Q: What does PBEsol give for CaNiO2 (space group R-3m)?
A: The electron band mass is 1.33 m0.

Task: estimate the WC result for Cu₄In₃AlO₈ (space group P2/m) (P = 6 GPa).
Answer: electron band mass 0.48 m0

Q: What does PBE give for HfZrSnO₆ (space group P3m1) (P = 5 GPa)?
A: The electron band mass is 0.72 m0.

Task: estimate the PBEsol result for BaPbHf₂O₆ (space group Pmm2).
Answer: electron band mass 0.94 m0